Calculated properties

compound, system, method, conduction band minimum below the vacuum level [eV]
Hf2ZrS6, "nanosheet, -2% equibiaxial in-plane strain", PBE, 5.29
ZrSSe, nanosheet, HSE06, 5.09